Calculated properties

crystal & symmetry & system & functional & remark & calculated electronic band gap [eV] & experiment \\
\hline
NbVS3Te & P3m1 & - & optB88-vdW & - & 0.00 & - \\
Mg2NbO3 & C2/m & - & HSE06 & doubtful: a missing or small moment may come from starting with too little spin, or none & 0.00 & - \\
orthorhombic Nb & Fddd, #70 & +0.75% (010) biaxial strain & HSE06 & - & 0.00 & unstrained Nb (phase not stated): band gap 0 eV (a metal, no gap) \\
tetragonal MgZnSe$_2$ & P$\bar{4}$m2, #115 & - & WC & - & 1.69 & - \\
tetragonal MgPbC$_4$N$_4$S$_4$ & I$\bar{4}$, #82 & - & GW (G₀W₀@HSE06) & - & 3.99 & - \\
BaInP & P3m1 & on the lattice of SrInP & MS2 & - & 0.21 & - \\
CsRbCa2Sb2 & P4mm & - & HSE06 & - & 2.12 & - \\
orthorhombic Cd$_6$SeTe$_5$ & Pmm2, #25 & - & HSE06 & - & 1.36 & - \\